Simulation summary

HfMgY₂O₆ in P2₁/c, No. 14 was studied in r2SCAN meta-GGA, where its low-frequency dielectric constant equals 21.6.
Within r2SCAN and r2SCAN+rVV10, C₆H₁₂N₆O₁₀Zn in P1̄, No. 2 is found to have a low-frequency dielectric constant of 5.0.
Within PBEsol+U, pyrochlore Mn₂Hg₂SF₆ (remark: has imaginary modes) is found to have a low-frequency dielectric constant of 24.0.
Al8SbAs7 in F-43m was studied in r2SCAN meta-GGA, where its low-frequency dielectric constant equals 10.5.
Within r2SCAN meta-GGA, Mg2CdO3 in P-3m1 is found to have a low-frequency dielectric constant of 13.0.
Within r2SCAN and r2SCAN+rVV10, CIPS (CIPS) is found to have a low-frequency dielectric constant of 9.8.
Within r2SCAN and r2SCAN+rVV10, Au₂Cs₂Se₃ in C2/c, No. 15 is found to have a low-frequency dielectric constant of 7.8.
Within r2SCAN meta-GGA, β-Al2TiO5 in Cmcm is found to have a low-frequency dielectric constant of 14.3.
Within r2SCAN meta-GGA, GeRuSe in Pmn21 is found to have a low-frequency dielectric constant of 30.7.
Mn₂BaO₃ in Immm, No. 71 was studied in r2SCAN+U and HSE06, where its low-frequency dielectric constant equals 18.6.
Within r2SCAN and r2SCAN+rVV10, orthorhombic silicon disulfide is found to have a low-frequency dielectric constant of 5.1.
Within r2SCAN meta-GGA, suolunite (Ca₂Si₂O₅(OH)₂·H₂O) is found to have a low-frequency dielectric constant of 7.5.
barium monofluorophosphate in P2₁/c, No. 14 was studied in r2SCAN meta-GGA, where its low-frequency dielectric constant equals 9.0.
In2P2O7 in P21/c was studied in r2SCAN meta-GGA, where its low-frequency dielectric constant equals 15.3.
Within r2SCAN+U and HSE06, bismuth iron chromium oxide in R3, No. 146 is found to have a low-frequency dielectric constant of 44.4.
Within r2SCAN meta-GGA, Nb₄MgO₁₀ in P1, No. 1 is found to have a low-frequency dielectric constant of 28.5.
Within r2SCAN meta-GGA, tristrontium aluminate in I4/mmm, No. 139 is found to have a low-frequency dielectric constant of 12.3.
Ca5Co2Sc2O12 in C2 was studied in r2SCAN+U and HSE06, where its low-frequency dielectric constant equals 13.6.
MnZrO4 in P2/c was studied in r2SCAN+U and HSE06, where its low-frequency dielectric constant equals 22.0.
Within r2SCAN+U and HSE06, V₄FeCuO₁₂ in C2, No. 5 is found to have a low-frequency dielectric constant of 12.0.
Within r2SCAN and r2SCAN+rVV10, ZrCu₂Ba₂Se₅ in C2/m, No. 12 is found to have a low-frequency dielectric constant of 30.8.
Within r2SCAN meta-GGA, TiAg₂BaF₈ in P2/m, No. 10 is found to have a low-frequency dielectric constant of 10.2.
Ga₂BaAs₂ in P2₁/c, No. 14 was studied in r2SCAN and r2SCAN+rVV10, where its low-frequency dielectric constant equals 19.4.
Within r2SCAN and r2SCAN+rVV10, SrSe2 in I4/mcm is found to have a low-frequency dielectric constant of 10.1.